First-principles data

CsRbLi<sub>4</sub>BiSb (space group Pmm2)
functional: r2SCAN meta-GGA
formation energy referenced to the Pmm2 phases of CsRbLi<sub>4</sub>Sb<sub>2</sub> and CsRbLi<sub>4</sub>Bi<sub>2</sub>: 0.232 meV/atom